Calculated properties

According to r²SCAN, ordered InSn0.5Ge0.5Te2 (P1, triclinic) has a density of states within about 0.4 eV of the Fermi level of 0.372 states/eV per atom. At the rVV10 level, HfNbSe2Te2 (Cm, monoclinic) (remark: without LO-TO splitting) shows a highest zone-center phonon frequency of 227 cm⁻¹.